Computed values

When orthorhombic MgCd<sub>3</sub>SeTe<sub>3</sub> (space group Pmm2, orthorhombic) (-1% uniaxial strain along [010]) is calculated with DFT-PBEsol (remark: doubtful), the low-frequency dielectric constant is 10.6. When monoclinic CsRb<sub>5</sub>Au<sub>2</sub>Br<sub>4</sub> (space group C2/m, monoclinic) is calculated with DFT (r2SCAN), the low-frequency dielectric constant is 5.3. When orthorhombic La<sub>4</sub>Se<sub>3</sub>O<sub>4</sub> (space group Amm2, orthorhombic) is calculated with DFT (r2SCAN) (remark: doubtful: the k-mesh, or the interpolation on it, may be too coarse), the low-frequency dielectric constant is 26.8. We ran DFT-PBEsol on KTaF6 (space group Fm-3m) and found that its low-frequency dielectric constant is 3.5. When Cs2GeCl5I (space group I4mm) (+1.5% biaxial strain in the (110) plane, other dimensions held) is calculated with DFT (r2SCAN), the low-frequency dielectric constant is 6.8. When Li2GeS3 (space group Cc) is calculated with DFT-PBEsol, the low-frequency dielectric constant is 7.6. When rhombohedral LiYOSe (space group R3m, rhombohedral) is calculated with r2SCAN+D3(BJ), the low-frequency dielectric constant is 13.7. When MgCN2 (space group P63/mmc) (+4.5% shear strain between [1-100] and [0001]) is calculated with DFT (r2SCAN), the low-frequency dielectric constant is 8.1.